{"formula": "Ag1 Al2 Co1", "sg": "P4/mmm", "xc": "PET-OMat-S (machine-learned potential)", "incompressibility [GPa]": 116}
{"formula": "Ga1 In5 Se6", "sg": "Cm", "xc": "PET-MAD-S 1.6+D3(BJ) (machine-learned potential)", "incompressibility [GPa]": 30}
{"formula": "HfZrSi2S2", "sg": "Imma", "xc": "PET-MAD-S 1.6+D3(BJ) (machine-learned potential)", "incompressibility [GPa]": 133}
{"formula": "Ge1 S2 Sb2 Te2", "sg": "R3m", "xc": "rVV10", "incompressibility [GPa]": 37}
{"formula": "Al1 Rh1 Ru1 Ti1", "sg": "P4mm", "xc": "PET-MAD-S 1.6 (machine-learned potential)", "incompressibility [GPa]": 183}
{"formula": "ordered Ta0.5Nb0.5Ru", "sg": "P4/mmm", "xc": "PET-OMat-S (machine-learned potential)", "incompressibility [GPa]": 225}
{"formula": "cubic Ca3NAs", "xc": "PET-OMat-S+D3(BJ) (machine-learned potential)", "incompressibility [GPa]": 67}
{"formula": "ordered In0.375Ga0.125Al0.5", "sg": "Pm", "xc": "PET-OMat-S (machine-learned potential)", "incompressibility [GPa]": 47}
{"formula": "YScInN3", "sg": "Imm2", "xc": "DFT (PBE)", "incompressibility [GPa]": 167}
{"formula": "ordered Mg0.5Cd0.5SnO3", "sg": "R3", "xc": "SevenNet-l3i5 (machine-learned potential)", "incompressibility [GPa]": 132}
{"formula": "CdZnO2", "sg": "P3m1", "xc": "r2SCAN+D4", "incompressibility [GPa]": 123}
{"formula": "BaSrZrTiO6", "sg": "I-4", "xc": "r2SCAN meta-GGA", "incompressibility [GPa]": 169}